Task: estimate the r2SCAN meta-GGA result for a Si dangling bond (backed by three Si) near the interface of HfSiO4 on Si(001) (0.5 Å into the Si from interface 2, the lower (001) face of Si against HfSiO4, total charge 0, reaction: Si• + HCl → Si-Cl + H) (remark: one path at one site in one model; not checked against measurements).
Answer: energy of the separated products relative to the separated reactants 0.64 eV

Task: estimate the LC-ωPBE result for a Ge dangling bond back-bonded to three Si atoms near the SiO₂/relaxed Si₀.₇₅Ge₀.₂₅(001) interface (0.5 Å into the Si0.75Ge0.25 from interface 2, total charge 0, reaction: Ge• + HCl → Ge-Cl + H) (remark: one path at one site in one model; not checked against measurements).
Answer: energy of the separated products relative to the separated reactants 1.32 eV

Q: What does r²SCAN+rVV10 give for a Si3≡Si• dangling bond near the HfO₂/Si(001) interface (0.7 Å into the Si from interface 2, the lower (001) face of Si against HfO2, total charge 0, reaction: Si-H + HCl → Si-Cl + H2) (remark: one path at one site in one model; not checked against measurements)?
A: The energy of the separated products relative to the separated reactants is -1.08 eV.

Task: estimate the LC-ωPBE result for a Si dangling bond (backed by two O and one Si) near the interface of SiO2 on Si(111) (1.4 Å into the amorphous SiO2 from interface 1, total charge 0, reaction: Si• + H2 → Si-H + H) (remark: one path at one site in one model; an end point may not be fully relaxed; the same calculation in HSE06 missed its lab check).
Answer: energy of the separated products relative to the separated reactants 0.61 eV

Task: estimate the HSE06 hybrid DFT result for an N dangling bond (backed by three Ga) near the interface of Si3N4 on the polar faces of Al0.25Ga0.75N (0.9 Å into the Al0.25Ga0.75N from interface 2, the N face, (000-1), of Al0.25Ga0.75N against Si3N4, total charge 0, reaction: N• + H2 → N-H + H) (remark: one path at one site in one model; not checked against measurements).
Answer: energy of the separated products relative to the separated reactants -0.20 eV

Q: What does r²SCAN+rVV10 give for a dangling bond of N3≡Ga• type near the Si₃N₄ interface with both polar faces of GaN (0.6 Å into the GaN from interface 1, the Ga face, (0001), of GaN against Si3N4, total charge 0, reaction: Ga• + HF → Ga-F + H) (remark: one path at one site in one model; an end point may not be fully relaxed; not checked against measurements)?
A: The energy of the separated products relative to the separated reactants is 0.10 eV.